Simulation summary

orthorhombic CaBeH4 (Cmcm) by DFT-r2SCAN => calculated band gap 4.0 eV
trigonal AuInP2S6 (P-31c) by DFT-HSE06 => calculated band gap 1.6 eV
VKrF4 (P4/mbm) by r2SCAN+rVV10 => calculated band gap 1.6 eV
CaBi6Zr6F44 (F-43m) by PBE0 => calculated band gap 7.7 eV